Simulation summary

When tetragonal Co4Ru5 (space group I4/mmm) (+2% strain along the [110] axis, no transverse cell relaxation) is calculated with PET-MAD-S 1.6 (machine-learned potential), the elastic strain energy is 6.037 meV/atom and the uniaxial stress (tension positive) is 7.950 GPa.
We ran HSE06+D3(BJ) on monoclinic TaPt3Se8 (space group C2/m) (pressurized to 4 GPa) and found that its calculated band gap is 0.0 eV.